DFT results

An arsenic atom occupying an oxygen lattice site in monoclinic ZrO2 (O_3c site, defect charge +5, As relaxed to an interstitial-like position next to the vacated site, n_def = 1×10²⁰ cm⁻³, T = 300 K, single-mode RTA without scattering by free carriers) was studied in HSE06 (partly with r2SCAN force constants) + T-matrix and Boltzmann transport (remark: the same calculation in r2SCAN missed its lab check on dopants that give free carriers; the defect's scattering is probably a little low; the host's anharmonic force constants fit less well than usual), where its phonon frequency (below which 50% of the heat is carried) equals 2.7 THz and its phonon mean free path (below which 50% of the heat is carried) equals 16 nm.

Within PBEsol (partly with r2SCAN force constants) + T-matrix and Boltzmann transport, Ga on Sn's site in rutile SnO2 in P42/mnm (charge +1, no free-carrier scattering, 1e20 defects/cm³, 300 K, relaxation-time approximation) (remark: the same calculation in r2SCAN missed its lab check on dopants that give free carriers; the defect's scattering is probably a little low) is found to have a phonon frequency (below which 50% of the heat is carried) of 2.5 THz and a phonon mean free path (below which 50% of the heat is carried) of 46 nm.

Within r2SCAN + T-matrix and Boltzmann transport, chromium at a substitutional site in Ge-I (charge q = 0, 2S = 2, n_def = 1×10²⁰ cm⁻³, T = 300 K, BTE-RTA) (remark: this method missed its lab check; leaves out scattering by the defect's spin or reorientation) is found to have a phonon frequency (below which 50% of the heat is carried) of 1.1 THz and a phonon mean free path (below which 50% of the heat is carried) of 480 nm.

Within PBEsol (partly with r2SCAN force constants) + T-matrix and Boltzmann transport, a chlorine atom occupying an oxygen lattice site in α-Ga2O3 (BTE-RTA, T = 300 K, q = +1, n_def = 1e20 cm⁻³, carrier-phonon scattering not included) (remark: the same calculation in r2SCAN missed its lab check on dopants that give free carriers; the defect's scattering is probably a little low) is found to have a phonon frequency (below which 50% of the heat is carried) of 2.4 THz and a phonon mean free path (below which 50% of the heat is carried) of 63 nm.